DFT results

| crystal | space group | system | functional | remark | result |
|---|---|---|---|---|---|
| CdHgZnSe3 | Imm2 | - | HSE06@PBE | - | calculated band gap Eg 0.99 eV |
| GeSiCSn | Pmm2, No. 25 | - | DFT-r2SCAN | - | average volume per atom 18.1 Å³ per atom |
| Mg3HgZn2O6 | P3m1 | - | DFT-PBEsol | - | average volume per atom 12.6 Å³ per atom |
| Ge5Si | Imm2, No. 44 | uniaxial strain ∥ [100]: -2% | DFT-PBEsol | without LO-TO splitting | highest-frequency Γ mode without LO–TO splitting 394 cm-1 |